{"formula": "removal of one neutral oxygen atom from gaseous RuO(OH)⁻ to leave Ru(OH)⁻", "xc": "ωB97M-V//ωB97X-D3(BJ)", "remark": "not checked against measurements; a ground state's spin is unsure", "0 K dissociation energy [eV]": 5.79}
{"formula": "gas-phase dissociation Mo(O)EtCl⁻ (rearranged) → Mo(O)Et + Cl⁻", "xc": "ωB97M-V//ωB97X-D3(BJ)", "remark": "not checked against measurements", "0 K dissociation energy [eV]": 3.55}
{"formula": "the gas-phase dissociation CoOI2⁻ → CoOI + I⁻", "xc": "ωB97M-V//ωB97X-D3(BJ)", "remark": "not checked against measurements", "0 K dissociation energy [eV]": 2.30}
{"formula": "gas-phase Cl-loss channel [TaCl5(NH3)]⁺ → [TaCl4(NH3)]⁺ + Cl", "xc": "ωB97M-V//ωB97X-D3(BJ)", "remark": "not checked against measurements", "0 K dissociation energy [eV]": 0.67}